{"compound": "CrB-type PrNi", "system": "(0 1 0) face", "method": "DFT-r2SCAN", "remark": "on (010), with the saddle 0.01 eV below the gas", "Ea(NH3(g) dissociative adsorption, r2SCAN) [eV]": 0.00}
{"compound": "AgScW2O8", "space_group": "#13", "method": "DFT-r2SCAN", "calculated smallest valence-to-conduction band separation at the same k-point [eV]": 2.01}